Simulation summary

crystal  symmetry  case  functional  remark  result
CdAt₂  R-3m  neutral astatine antisite on the cadmium site (site 1 of 2), simulation box of 24 atoms  rVV10  doubtful: the moment doesn't fit the electron count, so bands are partly filled on this k-mesh  total spin moment per cell 0.544 Bohr magnetons; largest on-site spin moment 0.183 Bohr magnetons
CuRuYLa  F-43m  (110) slab, 9.8-Å-thick slab  hybrid DFT (HSE06)  -  vacuum work function 2.87 eV
lead monoxide (PbO)  P6₃mc  freestanding sheet, layer count 4  DFT (r2SCAN)  doubtful  E_vac − E_CBM 2.33 eV
Al₃Cu₂Rh  P4/mmm  germanium replacing aluminum (next to 6 Al, 4 Cu and 4 Rh), on 1 of 12 sublattice sites  r2SCAN+SOC  -  substitutional energy 1.70 eV
Sn₂Ti₆O  P-3m1  (0001) slab, 4.7-Å-thick slab  SevenNet-l3i5 (machine-learned potential)  -  specific surface energy 1.21 J/m2
Ag₄ScY  P4/mmm  zirconium replacing yttrium, on 1 of 4 sublattice sites  DFT (PBEsol)  -  density of states N(E) averaged over approximately EF ± 0.4 eV 0.427 states/eV per atom
Bi₂PtSe  R-3m  chlorine replacing selenium, on 1 of 7 sublattice sites  vdW-DF3-opt2  doubtful  substitutional energy -0.97 eV
BiSnIn₃  P2₁/m  -  vdW-DF3-opt2  doubtful  density of states N(E) averaged over approximately EF ± 0.2 eV 0.337 states/eV per atom
TiZr₂HfS₈  Pm  -  r2SCAN+D3(BJ)  -  direction-averaged hole mass mh (harmonic mean) 0.730 m_0
minium (lead tetroxide)  -  silver replacing lead (3-fold site), on 1 of 12 sublattice sites  hybrid DFT (HSE06)  -  substitutional energy 3.37 eV
Ir₂Sc₄Si  -  (0001)-oriented slab, slab thickness of about 15 Å, indexed in the ordered cell, Sc atoms nearest the surface replaced with Ti  DFT (LDA)  doubtful  vacuum work function 2.82 eV
CsHS₂O₇  P-1  (001) slab, 8.6-Å-thick slab  hybrid DFT (HSE06)  -  E_vac − E_CBM 1.22 eV
Al₆Ni₄CoRh  Pmm2  gold replacing nickel (site 4 of 4), on 1 of 8 sublattice sites  BEEF-vdW  doubtful: it includes the strain energy of another functional's geometry  substitutional energy 1.25 eV
Ti2Rh5Si  Pbam  neutral Ti vacancy, 32-atom cell  OFR2  -  density of states N(E) averaged over approximately EF ± 0.4 eV 0.556 states/eV per atom
AgLiSO₄  I-4  -  hybrid DFT (HSE06)  -  V/N 14.1 Å³ per atom
NiHfSc  Pnma  (001) slab, 11.4-Å-thick slab  DFT (r2SCAN)  -  vacuum work function 3.01 eV